First-principles data

CdZn3S3Se (Pmm2); r2SCAN meta-GGA; static k value 9.0
tetragonal Br2CdCl2Cs2 (I4/mmm); DFT (PBEsol); static k value 8.0
hexagonal AgAlO2 (P63/mmc), ε_biax = -1.5% in the (11-20) plane; GAM; static k value 10.8
Mg2Cd2SeS3 (Pmm2); r2SCAN meta-GGA; static k value 23.7